CaSbS2I (C2/m) by r²SCAN+rVV10 → calculated density 4.14 g/cm^3, formation energy with respect to competing phases 25 meV/atom, E_coh per atom 3.72 eV/atom
Ge2 Se5 Sr2 (P2_1/c, no. 14) by r²SCAN+rVV10 → calculated density 4.98 g/cm^3, formation energy with respect to competing phases -21 meV/atom, E_coh per atom 4.09 eV/atom [experiment: density = 4.992 g/cm³ (monoclinic, calculated from lattice parameters)]
HoAlO3 (Pnma) by r²SCAN+U → calculated density 7.92 g/cm^3, formation energy with respect to competing phases -6 meV/atom
Ba2 O8 P2 Zn1 (C2/m, no. 12) by r2SCAN meta-GGA → calculated density 4.18 g/cm^3, formation energy with respect to competing phases 37 meV/atom, E_coh per atom 5.49 eV/atom